Computed values

- C54 TiSi2, K substituting for Ti, 25% K: HSE06 hybrid DFT density of states within about 0.4 eV of the Fermi level 0.354 states/eV per atom
- Sc3Te [No. 63]: HISS+SOC calculated band gap 0.00 eV